DFT results

With rev-vdW-DF2, we obtain for O2* on Ru(0001) with C5H5 preadsorbed at 1.3 nm⁻² (periodic surface cell of 1.59 square nanometres) (remark: an adsorbed state may be short-lived; it may split as it lands) a shortest bond from adsorbate O to surface Ru of 1.96 Å and a O-O bond length within the adsorbate of 1.49 Å.